- MnNi4Ga3 in R-3m, (01-18) slab: PET-MAD, on structures that it relaxed and DFT didn't (remark: on (01−18), next to Mn) barrier to splitting adsorbed H2 by a learned potential, which relaxed the structures 0.03 eV, transition-state energy for splitting H2 by a learned potential, which relaxed the structures -0.87 eV
- LiVMoO6 in Cm, (201) slab: DFT (r2SCAN) surface energy 0.32 J/m²